the gas-phase reaction SnH3(NHtBu) → SnH3 + NHtBu was studied in a collision-limit estimate on ωB97M-V//PBE0-D3(BJ) (remark: not checked against measurements), where its log10 k_∞ (s⁻¹), upper bound, 200 °C equals -12.4, its log10 k_∞ (s⁻¹), upper bound, 300 °C equals -7.0 and its log10 k_∞ (s⁻¹), upper bound, 400 °C equals -3.2.
Within a collision-limit estimate on ωB97M(2)//PBE0-D3(BJ), the gas-phase reaction Ti(NEtMe)(OMe)3 → Ti(NEtMe)(OMe)2 + OMe (remark: not checked against measurements) is found to have a log10 k_∞ (s⁻¹), upper bound, 200 °C of -25.6, a log10 k_∞ (s⁻¹), upper bound, 300 °C of -17.8 and a log10 k_∞ (s⁻¹), upper bound, 400 °C of -12.3.
Within a collision-limit estimate on PBE0-D3(BJ), the gas-phase reaction CoH(CO)4 → Co(CO)4 + H (remark: not checked against measurements) is found to have a log10 k_∞ (s⁻¹), upper bound, 200 °C of -9.7, a log10 k_∞ (s⁻¹), upper bound, 300 °C of -5.0 and a log10 k_∞ (s⁻¹), upper bound, 400 °C of -1.7.
the gas-phase reaction RhCp(chd) → RhCp + chd (chd: 1,3-cyclohexadiene) was studied in a collision-limit estimate on PBE0-D3(BJ) (remark: not checked against measurements), where its log10 k_∞ (s⁻¹), upper bound, 200 °C equals -16.0, its log10 k_∞ (s⁻¹), upper bound, 300 °C equals -9.7 and its log10 k_∞ (s⁻¹), upper bound, 400 °C equals -5.3.
the gas-phase reaction Hf(NMe2)3(OMe) → Hf(NMe2)3 + OMe was studied in a collision-limit estimate on r2SCAN-D4//PBE0-D3(BJ) (remark: not checked against measurements), where its log10 k_∞ (s⁻¹), upper bound, 200 °C equals -34.2, its log10 k_∞ (s⁻¹), upper bound, 300 °C equals -25.0 and its log10 k_∞ (s⁻¹), upper bound, 400 °C equals -18.5.
the gas-phase reaction GeI2 → GeI + I was studied in a collision-limit estimate on r2SCAN-D4//PBE0-D3(BJ) (remark: not checked against measurements; spin-orbit coupling is treated only roughly), where its log10 k_∞ (s⁻¹), upper bound, 200 °C equals -13.0, its log10 k_∞ (s⁻¹), upper bound, 300 °C equals -8.0 and its log10 k_∞ (s⁻¹), upper bound, 400 °C equals -4.5.
Within a collision-limit estimate on ωB97M(2)//PBE0-D3(BJ), the gas-phase reaction AlCl3(OH2) → AlCl3 + H2O (remark: not checked against measurements) is found to have a log10 k_∞ (s⁻¹), upper bound, 200 °C of 4.6, a log10 k_∞ (s⁻¹), upper bound, 300 °C of 6.7 and a log10 k_∞ (s⁻¹), upper bound, 400 °C of 8.1.
the gas-phase reaction W(CO)5(PH3) → W(CO)4(PH3) + CO was studied in a collision-limit estimate on ωB97M-V//PBE0-D3(BJ) (remark: not checked against measurements), where its log10 k_∞ (s⁻¹), upper bound, 200 °C equals -1.6, its log10 k_∞ (s⁻¹), upper bound, 300 °C equals 2.0 and its log10 k_∞ (s⁻¹), upper bound, 400 °C equals 4.5.
the gas-phase reaction IrCp(CO)(SMe2) → IrCp(CO) + Me2S was studied in a collision-limit estimate on r2SCAN-D4//PBE0-D3(BJ) (remark: not checked against measurements; a ground state's spin is unsure), where its log10 k_∞ (s⁻¹), upper bound, 200 °C equals -2.7, its log10 k_∞ (s⁻¹), upper bound, 300 °C equals 1.2 and its log10 k_∞ (s⁻¹), upper bound, 400 °C equals 4.0.
the gas-phase reaction ReF2 → ReF + F was studied in a collision-limit estimate on CCSD(T)//PBE0-D3(BJ) (remark: not checked against measurements; a ground state's spin is unsure), where its log10 k_∞ (s⁻¹), upper bound, 200 °C equals -43.0, its log10 k_∞ (s⁻¹), upper bound, 300 °C equals -32.6 and its log10 k_∞ (s⁻¹), upper bound, 400 °C equals -25.3.
Within a collision-limit estimate on PBE0-D3(BJ), the gas-phase reaction ScCl2(NHMe) → ScCl2 + NHMe (remark: not checked against measurements) is found to have a log10 k_∞ (s⁻¹), upper bound, 200 °C of -23.7, a log10 k_∞ (s⁻¹), upper bound, 300 °C of -16.3 and a log10 k_∞ (s⁻¹), upper bound, 400 °C of -11.1.
Within a collision-limit estimate on ωB97M-V//PBE0-D3(BJ), the gas-phase reaction Sn(vinyl)4 → Sn(vinyl)3 + vinyl (remark: not checked against measurements) is found to have a log10 k_∞ (s⁻¹), upper bound, 200 °C of -16.2, a log10 k_∞ (s⁻¹), upper bound, 300 °C of -10.0 and a log10 k_∞ (s⁻¹), upper bound, 400 °C of -5.7.
Within a collision-limit estimate on PBE0-D3(BJ), the gas-phase reaction CoCl2(AsH3) → CoCl2 + AsH3 (remark: not checked against measurements) is found to have a log10 k_∞ (s⁻¹), upper bound, 200 °C of 9.8, a log10 k_∞ (s⁻¹), upper bound, 300 °C of 10.8 and a log10 k_∞ (s⁻¹), upper bound, 400 °C of 11.6.
Within a collision-limit estimate on ωB97M(2)//PBE0-D3(BJ), the gas-phase reaction ZrCl3(dmae) → ZrCl3 + dmae (dmae: 2-dimethylaminoethoxo) (remark: not checked against measurements) is found to have a log10 k_∞ (s⁻¹), upper bound, 200 °C of -40.5, a log10 k_∞ (s⁻¹), upper bound, 300 °C of -29.9 and a log10 k_∞ (s⁻¹), upper bound, 400 °C of -22.4.
Within a collision-limit estimate on PBE0-D3(BJ), the gas-phase reaction [Ga(OiPr)]2 → 2 Ga(OiPr) (remark: not checked against measurements) is found to have a log10 k_∞ (s⁻¹), upper bound, 200 °C of 6.8, a log10 k_∞ (s⁻¹), upper bound, 300 °C of 9.1 and a log10 k_∞ (s⁻¹), upper bound, 400 °C of 10.7.
Within a collision-limit estimate on ωB97M(2)//PBE0-D3(BJ), the gas-phase reaction Li(OH) → Li + OH (remark: not checked against measurements) is found to have a log10 k_∞ (s⁻¹), upper bound, 200 °C of -30.7, a log10 k_∞ (s⁻¹), upper bound, 300 °C of -22.6 and a log10 k_∞ (s⁻¹), upper bound, 400 °C of -16.9.
Within a collision-limit estimate on ωB97M-V//PBE0-D3(BJ), the gas-phase reaction Si(OMe)3(acac) → Si(OMe)2(acac) + OMe (acac: acetylacetonato) (remark: not checked against measurements) is found to have a log10 k_∞ (s⁻¹), upper bound, 200 °C of -12.8, a log10 k_∞ (s⁻¹), upper bound, 300 °C of -7.2 and a log10 k_∞ (s⁻¹), upper bound, 400 °C of -3.2.
Within a collision-limit estimate on r2SCAN-D4//PBE0-D3(BJ), the gas-phase reaction Mn(guan)2 → Mn(guan) + guan (guan: N,N'-diisopropyl-2-dimethylamidoguanidinato) (remark: not checked against measurements) is found to have a log10 k_∞ (s⁻¹), upper bound, 200 °C of -18.2, a log10 k_∞ (s⁻¹), upper bound, 300 °C of -11.2 and a log10 k_∞ (s⁻¹), upper bound, 400 °C of -6.3.
Within a collision-limit estimate on ωB97M-V//PBE0-D3(BJ), the gas-phase reaction IF5 → IF4 + F (remark: not checked against measurements) is found to have a log10 k_∞ (s⁻¹), upper bound, 200 °C of -23.7, a log10 k_∞ (s⁻¹), upper bound, 300 °C of -16.4 and a log10 k_∞ (s⁻¹), upper bound, 400 °C of -11.3.
Within a collision-limit estimate on ωB97M-V//PBE0-D3(BJ), the gas-phase reaction SnMe3F → SnMe2F + Me (remark: not checked against measurements) is found to have a log10 k_∞ (s⁻¹), upper bound, 200 °C of -13.7, a log10 k_∞ (s⁻¹), upper bound, 300 °C of -8.0 and a log10 k_∞ (s⁻¹), upper bound, 400 °C of -4.1.
Within a collision-limit estimate on CCSD(T)//PBE0-D3(BJ), the gas-phase reaction PHMe2 → PMe2 + H (remark: not checked against measurements) is found to have a log10 k_∞ (s⁻¹), upper bound, 200 °C of -20.2, a log10 k_∞ (s⁻¹), upper bound, 300 °C of -13.8 and a log10 k_∞ (s⁻¹), upper bound, 400 °C of -9.2.
Within a collision-limit estimate on r2SCAN-D4//PBE0-D3(BJ), the gas-phase reaction Al(triaz)3 → Al(triaz)2 + triaz (triaz: 1,3-diisopropyltriazenido) (remark: not checked against measurements) is found to have a log10 k_∞ (s⁻¹), upper bound, 200 °C of -22.2, a log10 k_∞ (s⁻¹), upper bound, 300 °C of -14.2 and a log10 k_∞ (s⁻¹), upper bound, 400 °C of -8.7.
Within a collision-limit estimate on CCSD(T)//PBE0-D3(BJ), the gas-phase reaction SbH2(OiPr) → SbH2 + OiPr (remark: not checked against measurements) is found to have a log10 k_∞ (s⁻¹), upper bound, 200 °C of -12.2, a log10 k_∞ (s⁻¹), upper bound, 300 °C of -6.9 and a log10 k_∞ (s⁻¹), upper bound, 400 °C of -3.1.
Within a collision-limit estimate on PBE0-D3(BJ), the gas-phase reaction Zn(OH)2 → Zn(OH) + OH (remark: not checked against measurements) is found to have a log10 k_∞ (s⁻¹), upper bound, 200 °C of -26.1, a log10 k_∞ (s⁻¹), upper bound, 300 °C of -18.5 and a log10 k_∞ (s⁻¹), upper bound, 400 °C of -13.2.